Cu2Al3 (space group P-3m1, trigonal), substrate-free layer, 0.5 nm thick, parallel to the (0001) plane, 5 atomic layers, Al termination top and bottom, bulk-truncated d_12(Al–Cu) = 0.95 Å, 300 K, I ∥ [11-20], site-projected within atomic spheres by DFT (r2SCAN) → ballistic conductance projected onto layer 1 from the top (Al), normalised to the total 17.1 %, ballistic conductance projected onto layer 2 from the top (Cu), normalised to the total 29.0 %, ballistic conductance projected onto layer 3 from the top (Al), normalised to the total 7.9 %
Ir (space group Fm-3m), free-standing 1.52 nm diameter [111] nanowire, 85 atoms per repeat, 300 K, current along the wire, by projection on atomic spheres by DFT (r2SCAN) → ballistic conductance fraction at undercoordinated sites 66.0 %
TaP (space group I41md, tetragonal), substrate-free layer, 1.14 nm thick, parallel to the (001) plane, asymmetric slab of 8 atomic layers, ordered N adlayer (9 atoms/nm²) on the Ta-terminated top surface, T = 300 K, transport along the higher-conductance in-plane <100> direction, projected onto atomic spheres by DFT (r2SCAN) → ballistic conductance projected onto layer 6 from the top (P), normalised to the total 2.7 %, ballistic conductance projected onto layer 7 from the top (Ta), normalised to the total 16.2 %, ballistic conductance projected onto layer 8 from the top (P), normalised to the total 10.0 %
TaC (space group Fm-3m, cubic), substrate-free layer, 0.64 nm thick, parallel to the (111) plane, 5 atomic planes, both outermost planes Ta, [10-1] transport at 300 K, from projections onto atom-centered spheres by DFT (r2SCAN) → ballistic conductance projected onto layer 1 from the top (Ta), normalised to the total 36.5 %, ballistic conductance projected onto layer 2 from the top (C), normalised to the total 3.6 %, ballistic conductance projected onto layer 3 from the top (Ta), normalised to the total 19.8 %
Pt2Si (space group I4/mmm, tetragonal), substrate-free layer, 1.83 nm thick, parallel to the (112) plane, 9-layer slab at 300 K, current in the [11-1] direction, from site projections within atomic spheres by DFT (r2SCAN) → fraction of the ballistic conductance carried by layer 1 from the top (Pt/Si) 12.7 %, fraction of the ballistic conductance carried by layer 2 from the top (Pt/Si) 10.1 %, fraction of the ballistic conductance carried by layer 3 from the top (Pt/Si) 10.5 %, fraction of the ballistic conductance carried by layer 4 from the top (Pt/Si) 10.9 %, fraction of the ballistic conductance carried by layer 5 from the top (Pt/Si) 11.7 %
ZrN (space group Fm-3m, cubic), substrate-free layer, 2.98 nm thick, parallel to the (100) plane, 13-layer slab at 300 K, current in the [011] direction, from site projections within atomic spheres by DFT (r2SCAN) → fraction of the ballistic conductance carried by layer 7 from the top (Zr/N) 7.8 %